Simulation summary

## Nb2Ag (space group I4/mmm)
HSE06 results
atomic volume: 17.7 Å3/atom

## Li2OsCl6 (lithium osmium chloride) (space group #148)
PBEsol results
average DOS within approximately ±0.2 eV of the Fermi level: 0.615 states/eV per atom
spin polarization ratio near the Fermi energy: -99.76 %
largest single-site spin moment (m_max): 1.414 μB